DFT results

With PBEsol ΔSCF on HSE06 geometries, we obtain for an Al atom (bonded to 4 N at 1.89 to 1.93 Å; 1.7 Å into the Al0.25Ga0.75N from the interface at the N face (000-1) of Al0.25Ga0.75N) in a stack of Al0.25Ga0.75N(0001)–Al2O3 interface structure (remark: atoms' shifts narrowly missed their lab check; one small model of the interface; the glass has partly ordered; the frozen core made Al's shifts 12% off in test molecules) a core-level Al 2p binding-energy shift (relative to the mean line inside the Al0.25Ga0.75N) of 0.12 eV, an initial-state part of the Al 2p shift (relative to the mean line inside the Al0.25Ga0.75N) of 0.01 eV and a final-state (screening) part of the Al 2p shift (relative to the mean line inside the Al0.25Ga0.75N) of 0.11 eV.
Calculations on a defect pair of N-site C and Al-site B in 2H-aluminium nitride (charge -1, atom: Al with 3 N at 1.90 to 1.93 Å and 1 C at 1.94 Å, 1.9 Å from the defect) with PBEsol ΔSCF on r²SCAN geometries (remark: such values missed their lab check, which had only other elements) yield a core-level Al 2p binding-energy shift (relative to the perfect crystal) of -1.11 eV.
Calculations on H in an interstitial position in sapphire (aluminum(III) oxide) (charge -1, atom: Al with 1 H at 1.65 Å and 6 O at 1.87 to 2.16 Å, 1.6 Å from the defect) with r²SCAN ΔSCF (remark: such values missed their lab check, which had only other elements) yield a core-level Al 2p binding-energy shift (relative to the perfect crystal) of -0.56 eV, an initial-state part of the Al 2p shift (relative to the perfect crystal) of -0.36 eV and a final-state (screening) part of the Al 2p shift (relative to the perfect crystal) of -0.20 eV.
With PBEsol ΔSCF on HSE06 geometries, we obtain for an Al atom (bonded to 5 O at 1.79 to 1.91 Å; 5.3 Å into the amorphous Al2O3 from the interface) in a stack of In-terminated InAs(001) capped with Al2O3 (remark: atoms' shifts narrowly missed their lab check; one small model of the interface; the frozen core made Al's shifts 12% off in test molecules) a core-level Al 2p binding-energy shift (relative to the mean line inside the amorphous Al2O3) of 0.08 eV, an initial-state part of the Al 2p shift (relative to the mean line inside the amorphous Al2O3) of 0.07 eV and a final-state (screening) part of the Al 2p shift (relative to the mean line inside the amorphous Al2O3) of 0.01 eV.
Calculations on an Al atom (bonded to 4 N at 1.83 to 2.29 Å; 2.7 Å from the defect's centre; 1.7 Å into the Al0.25Ga0.75N from the interface at the N face (000-1) of GaN) at an N vacancy (charge +3; 0.9 Å into the GaN from the interface at the N face (000-1) of GaN) in a stack of commensurately strained Al0.25Ga0.75N on (0001) GaN with PBEsol ΔSCF on HSE06 geometries (remark: atoms' shifts narrowly missed their lab check; one small model of the interface; the alloy is an ordered stand-in; the frozen core made Al's shifts 12% off in test molecules) yield a core-level Al 2p binding-energy shift (relative to the mean line inside the Al0.25Ga0.75N without the defect) of 1.43 eV, an initial-state part of the Al 2p shift (relative to the mean line inside the Al0.25Ga0.75N without the defect) of 1.46 eV and a final-state (screening) part of the Al 2p shift (relative to the mean line inside the Al0.25Ga0.75N without the defect) of -0.03 eV.
With PBEsol ΔSCF on r²SCAN geometries, we obtain for a defect pair of Ga-site Si and Ga-site Al in monoclinic indium gallium zinc oxide (P2/m) (Ga and Zn ordered in rows, charge +1, atom: Al with 4 O at 1.74 to 1.80 Å, part of the defect) (remark: such values missed their lab check, which had only other elements) a core-level Al 2p binding-energy shift (relative to Al on Ga's site at charge 0) of 0.06 eV.
Calculations on an Al atom (bonded to 1 H at 1.80 Å and 5 O at 1.87 to 2.03 Å; bonded to the added H; 4.2 Å into the amorphous Al2O3 from the interface at the N face (000-1) of GaN) at interstitial H (charge -1; 5.0 Å into the amorphous Al2O3 from the interface at the N face (000-1) of GaN) in a stack of GaN(0001)–Al2O3 interface structure with r²SCAN ΔSCF on HSE06 geometries (remark: atoms' shifts narrowly missed their lab check; one small model of the interface; the glass has partly ordered; the frozen core made Al's shifts 12% off in test molecules) yield a core-level Al 2p binding-energy shift (relative to the same atom without the defect) of -0.80 eV.
With PBEsol ΔSCF on r²SCAN geometries, we obtain for a vacancy on the O sublattice in rhombohedral perovskite lanthanum aluminium oxide (charge 0, atom: Al with 5 O at 1.88 to 1.90 Å, 1.9 Å from the defect) (remark: such values missed their lab check, which had only other elements) a core-level Al 2p binding-energy shift (relative to the perfect crystal) of -0.37 eV.
Calculations on an Al atom (bonded to 4 O at 1.74 to 1.79 Å; 3.5 Å from the defect's centre; 3.7 Å into the amorphous Al2O3 from the interface) at an O vacancy (charge +2; 5.4 Å into the amorphous Al2O3 from the interface) in a stack of a-Al2O3 on (-201)-oriented β-Ga2O3 with r²SCAN ΔSCF on HSE06 geometries (remark: atoms' shifts narrowly missed their lab check; one small model of the interface; the glass has partly ordered; includes a wider rearrangement of the stack; atoms move off their sites; the frozen core made Al's shifts 12% off in test molecules) yield a core-level Al 2p binding-energy shift (relative to the same atom without the defect) of 0.40 eV.
Calculations on an Al atom (bonded to 1 H at 1.62 Å and 3 O at 1.71 to 1.81 Å; bonded to the added H; at the interface) at interstitial H (charge -1; 0.3 Å into the amorphous SiO2 from the interface) in a stack of amorphous Al2O3 on an amorphous SiO2 substrate with r²SCAN ΔSCF on HSE06 geometries (remark: atoms' shifts narrowly missed their lab check; one small model of the interface; includes a wider rearrangement of the stack; atoms move off their sites; the frozen core made Al's shifts 12% off in test molecules) yield a core-level Al 2p binding-energy shift (relative to the mean line inside the amorphous Al2O3 without the defect) of -1.01 eV.
Calculations on a defect pair of H in an interstitial position and Zr-site Al in monoclinic zirconium(IV) oxide (charge -2, atom: Al with 5 O at 1.86 to 2.04 Å, part of the defect) with HSE06 ΔSCF on r²SCAN geometries (remark: such values missed their lab check, which had only other elements) yield a core-level Al 2p binding-energy shift (relative to Al on Zr's site at charge -1) of -0.50 eV.
Calculations on an Al atom (bonded to 3 O at 1.83 to 1.87 Å and 1 Hf at 3.09 Å; 1.5 Å from the defect's centre; 1.1 Å into the amorphous Al2O3 from the interface) at an O vacancy (charge -2; 0.5 Å into the amorphous Al2O3 from the interface) in a stack of amorphous HfO2 on an amorphous Al2O3 substrate with r²SCAN ΔSCF on HSE06 geometries (remark: atoms' shifts narrowly missed their lab check; one small model of the interface; the frozen core made Al's shifts 12% off in test molecules) yield a core-level Al 2p binding-energy shift (relative to the mean line inside the amorphous Al2O3 without the defect) of -1.64 eV.